First-principles data

Crystal & Space group & Functional & Result \\
\hline
Ru$_3$TiB$_2$ & Pnma & DFT-r2SCAN & volumetric mass density 9.22 g/cm³; ΔE vs. competing phases 56 meV per atom; cohesive energy per atom 6.49 eV atom⁻¹; DOS(E$_F$) 0.59 per eV per atom \\
CaMnO$_4$Se & P1 & r2SCAN+U & volumetric mass density 4.07 g/cm³; ΔE vs. competing phases 139 meV per atom \\
Ni2MnO6 & P-31m & r2SCAN+U+rVV10 & site magnetic moment (max.) 2.63 μ_B; magnetisation μ$_{0M}$ 0.39 T; energy advantage of parallel spin alignment over the best alternative arrangement 1 meV per magnetic atom \\
Cs$_2$IF & P4/nmm & diffusion Monte Carlo on cohesion (with LDA's fixed nodes) & DMC cohesive energy 3.26 eV atom⁻¹ \\
Y2Si & I4/mmm & DFT-r2SCAN & cell volume per atom 27 Å³/atom \\
(010) wurtzite-stannite SnMgCu$_2$S$_4$ surface & - & r2SCAN+rVV10 & ionization potential 5.3 eV \\
Mn$_4$Cr$_2$GeSiC$_2$ & Amm2 & DFT-r2SCAN & shear elastic modulus 98 GPa; tensile modulus 237 GPa \\
AuLaS & I4$_1$/acd & r2SCAN+rVV10 & volumetric mass density 8.82 g/cm³; ΔE vs. competing phases 33 meV per atom; cohesive energy per atom 5.42 eV atom⁻¹; DOS(E$_F$) 0.21 per eV per atom \\
Ca$_3$Sr$_2$O$_5$ & C2/m & DFT-r2SCAN & total magnetic moment per atom 0.0 μB/atom \\
CoFeAs & F$\bar{4}$3m & DFT-r2SCAN & heat of formation -0.1 eV atom⁻¹ \\
HfFeNiO$_5$ & P2$_1$/c & r2SCAN+U & volumetric mass density 7.49 g/cm³; ΔE vs. competing phases 68 meV per atom \\
Ir$_5$Ta$_2$Si & P$\bar{6}$2m & DFT-PBEsol & volumetric mass density 19.01 g/cm³; DOS(E$_F$) 0.39 per eV per atom \\
Al$_3$Pt$_2$V & Pmma & DFT-r2SCAN & site magnetic moment (max.) 2.07 μ_B; magnetisation μ$_{0M}$ 0.00 T; absolute spin polarisation at the Fermi level 0.00 %; energy advantage of parallel spin alignment over the best alternative arrangement -127 meV per magnetic atom \\
B20 CoSi & P213 & DFT-r2SCAN & total magnetic moment per atom 0.0 μB/atom \\
Sc$_2$SbSe & Pmmn & DFT-r2SCAN & cell volume per atom 23 Å³/atom \\
CuInO3 & R3c & r2SCAN+U & bulk modulus 167 GPa \\
AuYBaSe$_3$ & Cmcm & r2SCAN+rVV10 & volumetric mass density 6.92 g/cm³; ΔE vs. competing phases 16 meV per atom; cohesive energy per atom 4.83 eV atom⁻¹ \\
CuMgMnPtSe4 & P3m1 & r2SCAN+rVV10 & cell volume per atom 20 Å³/atom \\
PdScTe3 & P-31c & r2SCAN+rVV10 & total magnetic moment per atom 0.0 μB/atom \\
LaCuAl3 & I4mm & DFT-r2SCAN & shear elastic modulus 58 GPa; tensile modulus 141 GPa \\
CuBa$_4$O$_4$ & Cmc2$_1$ & DFT-r2SCAN & total magnetic moment per atom 0.0 μB/atom \\
Ba3Nb2Mo2O12 & R-3m & DFT-PBEsol & total magnetic moment per atom 0.0 μB/atom \\
Ni2Sb2Te5 & P1 & r2SCAN+rVV10 & heat of formation -0.2 eV atom⁻¹ \\
KGe2N3 & Cmc21 & DFT-r2SCAN & cell volume per atom 13 Å³/atom \\